Calculated properties

compound & symmetry & functional & magnetic moment per atom [Bohr magnetons per atom] \\
\hline
Fe5S8 & P2 & r2SCAN+rVV10 & 0.29 \\